According to r2SCAN, trigonal La2O3 in P-3m1, No. 164 (A-type structure, in tension along [10-10], other stresses relaxed) has a bond distance r_La–O (bond with the largest elongation, ε_tensile = 25%) of 3.690 Å, a bond distance r_La–O (bond with the largest elongation, ε_tensile = 26.2%) of 3.668 Å and a bond distance r_La–O (bond with the largest elongation, ε_tensile = 27.5%) of 3.602 Å.